Calculated properties

## H-Ge(111) surface with each top Ge atom singly terminated, etch step (*Ge)3GeF + HCl(g) → (*Ge)2GeClF + *GeH (HCl breaking the Ge-Ge back bond), 1.25 nm² slab model
r2SCAN+rVV10 results
length of the newly formed Ge–Cl bond in the product: 2.18 Å
length of the newly formed Ge–H bond in the product: 1.55 Å

## Ti (space group No. 194), F trapped at a vacancy, F coordinated by 5 Ti
r2SCAN meta-GGA results
remark: not checked against measurements
binding energy E_b between the vacancy and the F interstitial (zero-point vibrations omitted, positive if binding is favourable): 0.64 eV
vacancy trapping energy of interstitial fluorine with zero-point correction (positive when trapping is favorable): 0.64 eV

## AlN (wurtzite), Mg content 8.33% and Ti content 8.33% of cation sites, (0001) film, ε_xx = ε_yy = -2%, single SQS cell (Al₄₀Mg₄Ti₄N₄₈)
DFT (PBEsol) results
remark: not checked against measurements
longitudinal bulk acoustic wave velocity along the c axis, open circuit: 10.37 km/s

## gas-phase dissociative electron attachment e⁻ + Rh(MeCp)(cod) → Rh(MeCp)⁻ + cod, cod: 1,5-cyclooctadiene
r2SCAN-D4//ωB97X-D3(BJ) results
remark: not checked against measurements
thermodynamic threshold (T = 0 K): 3.20 eV

## C DB with three Si nearest neighbours near the interface of SiO₂/4H-SiC, polar faces, in the 4H-SiC, 0.9 Å away from interface 2 with SiO₂, C face (0001̄)
HISS results
remark: one site in one model; shallow levels aren't counted
stable charge state at the VBM of 4H-SiC: 0.00 e
q at E_F = E_CBM (4H-SiC): -1 e

## SO₂(ads) on a-HfO₂, OH site density 6.7 /nm², coverage 0.84 × 10¹⁴ cm⁻², molecular state
r2SCAN+rVV10 results
remark: distant slab atoms move, so it may depend on the cell's size; one small patch, and a learned potential made the glass
deformation energy of the surface: 1.65 eV
adsorbate deformation energy: 0.39 eV
adsorbate-slab interaction energy, excluding deformation energies: -3.23 eV
nonlocal dispersion contribution to the adsorption energy: -0.29 eV
adsorption-induced change in zero-point energy: 0.08 eV
maximum harmonic frequency of the adsorbate: 1150 1/cm

## rock-salt MgO, S-for-O substitution (SO)
HSE06 hybrid DFT results
remark: a further charge may be stable
lowest stable net charge: 0.00 e

## Ag (space group No. 225), free-standing 3.08 nm thick (111) film, 13 monolayers, 300 K, transport along [101̄]
PBEsol + non-self-consistent spin-orbit coupling on rescaled r2SCAN geometries results
remark: not checked against measurements
width-normalized ballistic conductance: 36.0 G₀/nm
area-normalized ballistic conductance: 0.918 ×10¹⁵ S/m²
bulk-normalized ballistic conductance per area: 0.992
σ/σ_bulk in the constant relaxation time approximation with τ = τ_bulk: 0.939